{"formula": "(101̄1) rhombohedral ZrCaO₃ surface", "sg": "R3̄, no. 148", "case": "film thickness 9.2 Å", "xc": "HSE12s", "CBM depth below vacuum [eV]": 1.21}
{"formula": "(112̄0) rhombohedral KNCO surface", "sg": "R3m, no. 160", "case": "film thickness 6.2 Å", "xc": "DFT (r2SCAN)", "CBM depth below vacuum [eV]": 0.86}
{"formula": "(100) orthorhombic AuCsS surface", "sg": "Cmcm, no. 63", "case": "film thickness 10.4 Å", "xc": "DFT (LDA)", "CBM depth below vacuum [eV]": 2.65}
{"formula": "(101̄0) trigonal ZrGe₂O₆ surface", "sg": "P3̄1m, no. 162", "case": "film thickness 12.7 Å", "xc": "r²SCAN+rVV10", "CBM depth below vacuum [eV]": 4.09}
{"formula": "(100) tetragonal Hg₂Cd₂MgS₅ surface", "sg": "I4̄m2, no. 119", "case": "film thickness 8.3 Å", "xc": "DFT (r2SCAN)", "CBM depth below vacuum [eV]": 4.40}
{"formula": "CaLaCuTe3", "sg": "P21/m", "case": "(010) surface, 8.6 Å film", "xc": "DFT (PBEsol)", "CBM depth below vacuum [eV]": 3.41}
{"formula": "MnCs₂Br₆", "case": "(111) film, ca. 12 Å thick, in the ordered crystal's own setting", "xc": "DFT (LDA)", "CBM depth below vacuum [eV]": 5.09}
{"formula": "(001) alpha-Mg₂C₃ surface", "case": "film thickness 3.7 Å", "xc": "DFT (PBEsol)", "CBM depth below vacuum [eV]": 2.36}
{"formula": "(001) orthorhombic Ti₂NiO₅ surface", "sg": "Cmcm, no. 63", "case": "film thickness 9.8 Å", "xc": "DFT (PBEsol)", "CBM depth below vacuum [eV]": 4.07}
{"formula": "(100) monoclinic B₅As₃Sb₂ surface", "sg": "C2, no. 5", "case": "film thickness 15.7 Å", "xc": "TM", "CBM depth below vacuum [eV]": 4.89}
{"formula": "(100) tetragonal SnAg₂BeS₄ surface", "sg": "I4̄, no. 82", "case": "film thickness 14.1 Å", "xc": "MS0", "CBM depth below vacuum [eV]": 3.75}
{"formula": "monoclinic HgTeSe₂", "sg": "C2/m, no. 12", "case": "sheet, 3L", "xc": "HSEsol", "CBM depth below vacuum [eV]": 4.23}